| Compound | Case | Theory | Remark | Result |
|---|---|---|---|---|
| a bilayer of H-MoSTe (S-Mo-Te from the bottom) on H-MoSTe (Te-Mo-S from the bottom) sliding from AbA BaB to AbA CbC stacking | sites lettered from the bottom, anions in capitals | rev-vdW-DF2 | not checked against measurements | in-plane lattice parameter a constrained to the monolayer value 3.342 Å |
| antiparallel CdI2-type CaCl2 bilayer, AbC AcB → AbC BaC interlayer sliding | anion positions in capital letters, lowest atomic plane first | rev-vdW-DF2 | not checked against measurements | in-plane lattice parameter a constrained to the monolayer value 4.076 Å; Δ(V_vac,top − V_vac,bottom) 136.4 mV; switchable 2D polarisation (half the magnitude of the change in vertical dipole per unit area) 0.604 pC/m; ideal interlayer shear strength 235 MPa; 2D stiffness coefficient C11 of a single layer 26.3 N/m; 2D stiffness coefficient C12 of a single layer 4.8 N/m |
| a parallel bilayer of MoSi2N4 sliding from AbBcBbA BcCaCcB to AbBcBbA CaAbAaC stacking | at -2% biaxial strain, sites lettered from the bottom, anions in capitals | optB86b-vdW | not checked against measurements | strained lattice constant a (fixed at the isolated layer's value at this strain) 2.845 Å; Δ(V_vac,top − V_vac,bottom) -215.6 mV; switchable 2D polarisation (half the magnitude of the change in vertical dipole per unit area) 0.955 pC/m; ideal interlayer shear strength 426 MPa; 2D stiffness coefficient C11 of a single layer 604.9 N/m; 2D stiffness coefficient C12 of a single layer 192.5 N/m |
| a 6-layer stack of WSe2 in AbA BcB AbA CaC BcB CaC stacking | sites lettered from the bottom, anions in capitals | DFT-LDA | not checked against measurements | in-plane lattice parameter a constrained to the monolayer value 3.252 Å; out-of-plane potential difference (top minus bottom, in vacuum) 63.0 mV; perpendicular 2D polarization P⊥ (positive from bottom to top) 0.558 pC/m |
| bilayer of ZrSSe (S-Zr-Se from the bottom) sliding from AbC AcB to AbC BaC stacking | anion positions in capital letters, lowest atomic plane first | optB86b-vdW | not checked against measurements | in-plane lattice parameter a constrained to the monolayer value 3.708 Å; Δ(V_vac,top − V_vac,bottom) -112.6 mV; switchable 2D polarisation (half the magnitude of the change in vertical dipole per unit area) 0.499 pC/m |
| bilayer of H-MoSeTe (Se-Mo-Te from the bottom) on H-MoSeTe (Te-Mo-Se from the bottom) sliding from AbA BcB to AbA CaC stacking | anion positions in capital letters, lowest atomic plane first | r2SCAN+rVV10 | not checked against measurements | in-plane lattice parameter a constrained to the monolayer value 3.418 Å; magnitude of the electrostatic potential step across a lone H-MoSeTe layer on this lattice 0.788 V; Δ(V_vac,top − V_vac,bottom) 135.0 mV; switchable 2D polarisation (half the magnitude of the change in vertical dipole per unit area) 0.598 pC/m; interlayer binding energy 21.89 meV/Å^2; barrier height along the sliding path 18.26 meV per unit cell |
| 5-layer MoSe2 with stacking sequence AbA-BcB-AbA-BcB-CaC | anion positions in capital letters, lowest atomic plane first | DFT-LDA | not checked against measurements | in-plane lattice parameter a constrained to the monolayer value 3.244 Å; out-of-plane potential difference (top minus bottom, in vacuum) -139.0 mV; perpendicular 2D polarization P⊥ (positive from bottom to top) -1.231 pC/m |
| a 4-layer stack of GaS in AbbA BccB CaaC AccA stacking | sites lettered from the bottom, anions in capitals | r2SCAN+rVV10 | - | in-plane lattice parameter a constrained to the monolayer value 3.576 Å |